Computed values

Q: What does r2SCAN with HSE06 band edges give for the interface between Ta₃Sr and a-SiO₂ (remark: a learned potential made the glass; doubtful)?
A: The Schottky barrier Φp is 6.26 eV.

Task: estimate the r2SCAN result for the interface between CdZr and a-HfO₂ (remark: a learned potential made the glass).
Answer: metal work function after separation from the dielectric 3.49 eV and ideal work of separation with unrelaxed surfaces 2.10 J/m^2

Q: What does r2SCAN+rVV10 give for a vertical MoSi₂N₄/SnSe₂ heterostructure of monolayers?
A: The areal binding energy is 15.9 meV/Å^2, the interlayer distance is 3.43 Å and the interfacial dipole step ΔV is -0.123 eV.

Task: estimate the r2SCAN+rVV10 result for cubic RuAl (100) on monoclinic AlGa₃N₄ (010) [wurtzite (11-20)] (remark: this method failed a lab check: work of separation).
Answer: ideal work of separation (W_sep) 3.28 J/m^2

Q: What does r2SCAN+rVV10 with HSE06 band edges give for an orthorhombic BaPd (010) contact on cubic BAs (110) (remark: this method failed a lab check: a barrier's change between two metals on one substrate)?
A: The Schottky barrier Φn is 1.01 eV and the Schottky barrier Φp is 0.741 eV.

Task: estimate the r2SCAN result for the (010) surface of BaMg5Tl2 (Immm).
Answer: vacuum work function 3.35 eV

Task: estimate the r2SCAN+rVV10 with HSE06 band edges result for a hexagonal Zr (0001) contact on orthorhombic AgCu₂PS₄ (010) (remark: this method failed a lab check: a barrier's change between two metals on one substrate).
Answer: Schottky barrier Φn 1.54 eV and Schottky barrier Φp 0.953 eV

Task: estimate the r2SCAN result for RuO₂ on a SiGe (100) substrate.
Answer: interfacial energy -3.57 J/m^2

Task: estimate the r2SCAN result for rhombohedral Ti₂CN (R-3m).
Answer: adhesion work on the Ni(111) surface (r2SCAN meta-GGA) 2.32 J/m^2, specific interfacial energy in contact with nickel (111) using the r2SCAN functional 1.42 J/m^2 and ratio of work of adhesion to work of cohesion for the interface with Ni(111) (DFT-r2SCAN) 0.54

Task: estimate the r2SCAN result for LaSF (P4/nmm) (partner: Ag(001)).
Answer: adhesion work on the Ag(001) surface (r2SCAN meta-GGA) 0.54 J/m^2, ratio of work of adhesion to work of cohesion for the interface with Ag(001) (DFT-r2SCAN) 0.27 and specific interfacial energy in contact with silver (001) using the r2SCAN functional 1.05 J/m^2

Task: estimate the r2SCAN+rVV10 with HSE06 band edges result for a cubic PbSe (100)/tetragonal SnF₄ (001) stack.
Answer: valence-band offset (PbSe minus SnF₄) 5.66 eV and conduction-band offset (PbSe minus SnF₄) 0.426 eV

Q: What does r2SCAN+rVV10 give for tetragonal Nb₅Si₃ (110) on orthorhombic Ca₂Al₂O₅ (010) (remark: this method failed a lab check: work of separation)?
A: The ideal work of separation (W_sep) is 2.18 J/m^2.

Task: estimate the r2SCAN+rVV10 result for Im-3m Na(100) on I4/mmm MoSi2(001), fit 2.
Answer: ideal work of separation (W_sep) 1.46 J/m^2, shortest nearest-neighbour distance across the interface 3.04 Å and contact potential difference -1.88 eV

Q: What does r2SCAN+rVV10 give for hexagonal C (0001) on rhombohedral Y₆WO₁₂ (10-11)?
A: The shortest nearest-neighbour distance across the interface is 2.99 Å and the interface dipole barrier is -0.480 eV.

Q: What does r2SCAN+rVV10 give for Cmcm ScGe(001) on P63/mmc InSe(0001) (remark: this method failed a lab check: work of separation)?
A: The ideal work of separation (W_sep) is 0.475 J/m^2.

Task: estimate the r2SCAN+rVV10 result for cubic NbN (100) on tetragonal SnO₂ (100).
Answer: shortest nearest-neighbour distance across the interface 1.86 Å and interface dipole barrier -2.97 eV

Q: What does r2SCAN+rVV10 give for orthorhombic YGe (111) on rhombohedral Ba₃Nb₂O₈ (01-15)?
A: The shortest nearest-neighbour distance across the interface is 2.07 Å and the interface dipole barrier is 0.740 eV.

Task: estimate the r2SCAN+rVV10 result for hexagonal Co (10-10) on tetragonal LaOF (001), fit 3.
Answer: shortest nearest-neighbour distance across the interface 1.96 Å and interface dipole barrier 0.119 eV

Task: estimate the r2SCAN+rVV10 result for Cmce BaB2Se6(001) on Fd-3m Si(110), fit 3.
Answer: ideal work of separation (W_sep) 0.913 J/m^2, shortest nearest-neighbour distance across the interface 2.31 Å and interface dipole barrier -0.0536 eV

Q: What does r2SCAN+rVV10 give for Fd-3m ZrMo2(110) on R-3 MgTiO3(01-12) (remark: this method failed a lab check: work of separation)?
A: The ideal work of separation (W_sep) is 2.27 J/m^2.

Task: estimate the r2SCAN+rVV10 result for cubic NaBr (100) on rhombohedral RbDyO₂ (0001).
Answer: ideal work of separation (W_sep) 0.119 J/m^2, shortest nearest-neighbour distance across the interface 3.86 Å and interface dipole barrier 0.254 eV

Task: estimate the r2SCAN+rVV10 with HSE06 band edges result for a cubic ZnS (111)B/monoclinic BaO₂H₂ (001) stack, fit 2.
Answer: valence-band offset (ZnS minus BaO₂H₂) 1.68 eV and conduction-band offset (ZnS minus BaO₂H₂) -1.39 eV

Task: estimate the r2SCAN+rVV10 result for tetragonal MnPt (110) on rhombohedral RbSmO₂ (10-14).
Answer: shortest nearest-neighbour distance across the interface 1.94 Å and interface dipole barrier 2.93 eV

Task: estimate the r2SCAN+rVV10 result for tetragonal BaZrN₂ (001) on tetragonal HfO₂ (001).
Answer: ideal work of separation (W_sep) 0.532 J/m^2, shortest nearest-neighbour distance across the interface 2.85 Å and interface dipole barrier -1.82 eV

Q: What does r2SCAN+rVV10 give for Al3Sc(111) on Al2O3(100) (β-gallia structure) (remark: this method failed a lab check: a work of adhesion's change between two substrates)?
A: The separation work is 0.440 J/m^2, the metal–substrate work of adhesion Wa (not exceeding 2σ_metal) is 0.437 J/m^2 and the contact angle (CA) is 135 degrees.

Q: What does r2SCAN+rVV10 with HSE06 band edges give for a cubic PdCu₃ (110) contact on hexagonal SrIn₂P₂ (0001) (remark: this method failed a lab check: a barrier's change between two metals on one substrate)?
A: The Schottky barrier Φn is 0.685 eV and the Schottky barrier Φp is 0.318 eV.

Task: estimate the r2SCAN+rVV10 result for monolayer GeSe on WSi2(110).
Answer: work of separation without relaxation 1.54 J/m^2, interlayer distance 2.67 Å, WF of the contact 4.29 eV and E_vac(with sheet) − E_vac(without sheet) -0.128 eV

Task: estimate the r2SCAN+rVV10 result for tetragonal In (101) on hexagonal ZrB₂ (11-20), fit 3.
Answer: ideal work of separation (W_sep) 2.34 J/m^2, shortest nearest-neighbour distance across the interface 2.40 Å and contact potential difference -0.185 eV

Q: What does HSE06 with spin–orbit coupling give for the junction between InAs₀.₉₃₇₅P₀.₀₆₂₅ and In₀.₁₈₇₅Ga₀.₈₁₂₅Sb grown on GaSb(001)?
A: The conduction-band offset (In₀.₁₈₇₅Ga₀.₈₁₂₅Sb minus InAs₀.₉₃₇₅P₀.₀₆₂₅) is 0.768 eV, the valence-band offset (InAs₀.₉₃₇₅P₀.₀₆₂₅ minus In₀.₁₈₇₅Ga₀.₈₁₂₅Sb) is -0.646 eV, the calculated band gap Eg of InAs₀.₉₃₇₅P₀.₀₆₂₅ is 0.303 eV and the calculated band gap Eg of In₀.₁₈₇₅Ga₀.₈₁₂₅Sb is 0.425 eV.

Task: estimate the r2SCAN+rVV10 with HSE06 band edges result for Fm-3m TiN(100) on I-43m Ca4Al6O13(100) (remark: this method failed a lab check: a barrier's change between two metals on one substrate).
Answer: Schottky barrier Φn 1.06 eV and Schottky barrier Φp 4.54 eV

Q: What does r2SCAN give for tetragonal Ta₄FeGa (P4/mcc)?
A: The G is 117 GPa and the Young's modulus (Y) is 295 GPa.

Task: estimate the r2SCAN+rVV10 result for cubic YZn (100) on tetragonal Ba₂OTe (001).
Answer: shortest nearest-neighbour distance across the interface 2.80 Å and interface dipole barrier 1.75 eV